formula	symmetry	theory	lattice constant a [Å]	lattice constant b [Å]	lattice constant c [Å]	density [g/cm³]	mean distance to the nearest neighbour [Å]	β of the conventional cell [°]
monoclinic MoPt2Se6	C2/m, #12	r²SCAN+rVV10	19.40	3.672	5.467	8.185	2.526	90.16